Computed values

According to HSE06 hybrid DFT, Cs4Au2AsSb (Amm2) has a calculated band gap Eg of 1.60 eV.

At the PET-OMat-S (machine-learned potential) level, rhombohedral NaSbTe2 (#160) shows a ΔEf of -0.44 eV/atom.

At the r2SCAN meta-GGA level, cubic C4CoLiO4 (#215) (under 8 GPa pressure) shows an atomic volume of 14.8 Å³/atom.

According to r2SCAN+rVV10, graphite (C) (P63/mmc) (-0.75% uniaxial strain along [1-100]) has a strain energy of 1.729 meV per atom and a uniaxial tensile stress (negative in compression) of -8.243 GPa.

At the MS-B86bl level, GdRuGe2 (P21/m) (remark: doubtful: it includes the strain energy of another functional's geometry) shows a ΔEf of -0.67 eV/atom.

According to GGA-PBEsol, tetragonal Ba2Cu2MnO2Se2 (#139) (remark: without LO-TO splitting) has a top zone-centre optical mode of 412 cm-1.

According to vdW-DF2, tetragonal GaSn2Zr (#139) has a DOS within ~0.2 eV of EF of 0.653 states/eV per atom and a Fermi velocity averaged over the Fermi surface of 4.602 10⁵ m/s.

At the PET-MAD-S 1.6 (machine-learned potential) level, quartz-type GeO2 (under uniaxial strain of -3% in the [0001] direction, other dimensions fixed) shows a strain energy of 4.417 meV per atom and a uniaxial tensile stress (negative in compression) of -3.591 GPa.

According to r2SCAN meta-GGA, orthorhombic Nb3Pd4Si4 (#71) (cell parameters taken from Zr3Pd4Si4) has a DOS within ~0.4 eV of EF of 0.546 states/eV per atom.

At the MACE-MPA-0 (machine-learned potential) level, La2Rh4FeBi3 (P-4m2) (remark: not the ground state) shows a C44 of 23.72 GPa, a Poisson's ratio from the Hill-averaged bulk and shear moduli of 0.405, a polycrystalline P-wave velocity of 3.475 km s⁻¹, a S-wave velocity of the polycrystalline material of 1.389 km s⁻¹ and a ΘD (elastic) of 166.3 K.

At the GGA-PBEsol level, monoclinic Ag3Pd2Sn (#5) shows a calculated band gap Eg of 0.00 eV.

At the r2SCAN meta-GGA level, TiAl2 (Cmmm) shows a distance from titanium to the furthest atom in its first coordination sphere of 2.990 angstrom.